DFT results

formula & space group & case & functional & remark & binding energy (positive if they attract) [eV] \\
\hline
cubic Al & Fm3̄m & interstitial H paired with F sitting off-centre in the Al vacancy, 108-site supercell, 2.19 Å apart, sharing 2 host neighbours, F beside 3 Al, H beside 4 Al & PBEsol on rescaled r2SCAN geometries & not checked against measurements; takes r2SCAN's k-mesh correction, which is too large for this functional; may include binding to the vacancy beside F; the interaction reaches far, so further shells and periodic images may matter & 0.108 \\